Within OFR2, CaHN in I4mm, no. 107 is found to have a formation energy of -0.85 eV/atom. Within HSE06, B33 NiTi in Cmcm (-1.5% biaxial strain in the (001) plane) is found to have a theoretical band gap of 0.00 eV. In the lab, unstrained NiTi (phase not stated) shows a band gap of 0 eV (metallic, no gap). intermetallic Ca7LaZn2 in Amm2, no. 38 was studied in r2SCAN, where its density equals 2.609 g/cm³, its mean distance to the nearest neighbour equals 3.384 Å, its lattice constant a equals 5.249 Å, its lattice constant b equals 5.281 Å, its lattice constant c equals 25.27 Å and its mean distance from Ca to its 12 nearest neighbours equals 3.734 Å. intermetallic Mo3Ru5 in P-6m2, no. 187 was studied in PBEsol (remark: without LO-TO splitting), where its highest zone-center phonon frequency equals 233 cm-1. Within HSE06+BSE, dilithium peroxide (LiO) in P-6m2, no. 187 is found to have a binding energy of the lowest direct exciton of 2.785 eV. Pt3Se2 in R32 was studied in LAK (remark: doubtful: it includes the strain energy of another functional's geometry), where its formation energy equals -0.11 eV/atom. intermetallic V2Ga in I4/mmm, no. 139 was studied in PBEsol, where its density of states within about 0.2 eV of the Fermi level equals 0.904 states/eV per atom, its mean Fermi velocity equals 2.679 10⁵ m/s, its shear modulus (Hill average) equals 92.34 GPa, its Young's modulus (Hill average) equals 235.1 GPa, its elastic constant C11 equals 255.9 GPa and its elastic constant C12 equals 161.0 GPa. Ni5Sn in Cmmm was studied in PBEsol, where its net magnetic moment equals 0.11 μB/atom. intermetallic ScTiRe4 in F-43m, no. 216 (at the lattice parameters of ScTiMn4) was studied in PET-OMat-S (machine-learned potential) (remark: without LO-TO splitting), where its highest zone-center phonon frequency equals 459 cm-1. Within HSE06, rubidium lithium iodide (Rb3Li2I5) in Immm, no. 71 is found to have a formation energy of -1.56 eV/atom. AuAsS2 in Pm, no. 6 was studied in BEEF-vdW, where its bulk modulus equals 14 GPa. Ba2AgCuBi2 in P-6m2 was studied in HSE06, where its bulk modulus equals 38 GPa. Sr2ScO3H in I4mm, no. 107 was studied in PBEsol (remark: doubtful), where its hole mass (harmonic mean over directions) equals 2.279 m_e. Within r2SCAN+D3(BJ), Sb4S3SeTe2 in R3m (remark: without LO-TO splitting) is found to have a highest zone-center phonon frequency of 254 cm-1. LiScPtSn in F-43m (+2% biaxial strain in the (001) plane) was studied in HSE06, where its theoretical band gap equals 0.99 eV. Within PBEsol, nickel copper antimonide (NiCuSb2) in P-3m1, no. 164 ((11-20) biaxial strain, ε = +1%) (remark: without LO-TO splitting) is found to have a highest zone-center phonon frequency of 228 cm-1. calcium gold platinum germanide (CaAuPtGe2) in I-4m2, no. 119 was studied in optB86b-vdW, where its formation energy equals -0.57 eV/atom. Within r2SCAN+D3(BJ), lanthanum niobium sulfide (LaNbS4) in P2/c, no. 13 is found to have a mean electron effective mass of 1.19 m_e. Within EAM (force field), intermetallic Ti3Mo3PtAl in R3, no. 146 is found to have an elastic constant C44 of 83.10 GPa, a Poisson's ratio (Hill average) of 0.329, a longitudinal speed of sound in a polycrystal of 5.535 km/s, a transverse speed of sound in a polycrystal of 2.793 km/s and an elastic Debye temperature of 363.8 K. intermetallic TaMo2W3 in P4/mmm, no. 123 was studied in PBEsol (remark: without LO-TO splitting), where its highest zone-center phonon frequency equals 268 cm-1. cobalt strontium iodide (CoSr2I6) in C2/m, no. 12 was studied in rVV10, where its theoretical band gap equals 0.16 eV. PdNiInSn in F-43m was studied in revTPSS (remark: doubtful: it includes the strain energy of another functional's geometry), where its formation energy equals -0.32 eV/atom. lithium calcium cadmium telluride (Li2CaCd2Te4) in C2/m, no. 12 was studied in r2SCAN, where its hole mass (harmonic mean over directions) equals 0.465 m_e. Within r2SCAN, 2H-elemental silicon (ε_[0001] = +0.5%, uniaxial) is found to have an energy relative to the unstrained cell of 0.336 meV/atom and a uniaxial stress, positive in tension of 1.083 GPa. Within PET-OMAD-S (machine-learned potential), Au5AgSi in P4/mmm is found to have an elastic constant C44 of 34.93 GPa, a Poisson's ratio (Hill average) of 0.411, a longitudinal speed of sound in a polycrystal of 3.357 km/s, a transverse speed of sound in a polycrystal of 1.304 km/s and an elastic Debye temperature of 170.9 K. intermetallic Hf3Pt2 in P-3m1, no. 164 was studied in AM05, where its theoretical band gap equals 0.00 eV. Within PET-OMAD-S (machine-learned potential), Mg2SnS3O in Cm, no. 8 (+3.6% shear, axes [001] and [010]) is found to have an energy relative to the unstrained cell of 1.505 meV/atom and a shear stress of 0.623 GPa. CdHOF in Pmn21, no. 31 was studied in r2SCAN, where its density equals 5.357 g/cm³, its mean distance to the nearest neighbour equals 1.492 Å, its lattice constant a equals 3.452 Å, its lattice constant b equals 5.510 Å, its lattice constant c equals 4.838 Å and its mean distance from Cd to its 6 nearest neighbours equals 2.289 Å. Within MACE-MPA-0 (machine-learned potential), zinc scandium aluminum oxide (Zn2ScAl3O8) in R-3m, no. 166 is found to have a formation energy of -2.80 eV/atom. La2NbAsO8 in I-4m2 (+2% biaxial strain in the (100) plane, other dimensions held) was studied in G0W0+BSE (remark: doubtful), where its binding energy of the lowest direct exciton equals 1.069 eV, its energy of the lowest bright exciton equals 6.166 eV and its refractive index at 589 nm with excitons equals 1.883. Within BLYP, R-niobia (ε_[001] = -3%, uniaxial) (remark: doubtful) is found to have a lowest optical phonon at the zone centre (negative if imaginary) of 83.34 cm⁻¹. orthorhombic perovskite strontium zirconium oxide in Pnma, no. 62 was studied in HSE06+BSE, where its refractive index at 589 nm with excitons equals 2.163.